Computed values

With transition-state theory on rev-vdW-DF2//r2SCAN+rVV10 (no better than guessing on published processes), we obtain for the initial uptake of HfCl4 after the inhibitor pivalic acid (100 Pa; a layer with a one-molecule gap in each cell wherever it stays) on bare Cu(111) vs. amorphous Si3N4 (4.3 nm⁻² NH2, 4.3 nm⁻² NH) (under 10 Pa of precursor) (remark: this method missed its lab check on sticking probabilities; first steps on ideal surfaces, not a film's selectivity; one patch of a glass that a learned potential made; the slab has a lower form; this approach missed its lab check on selectivity; uptake on Cu(111) is rough; uptake on Si3N4 is rough) a log10 of the relative uptake rate on Cu(111) versus Si3N4 at 150 °C of 14.6 and a log10 of the relative uptake rate on Cu(111) versus Si3N4 at 250 °C of 12.2.